HSE06 hybrid DFT gives InTeS in Pc a theoretical band gap of 0.41 eV.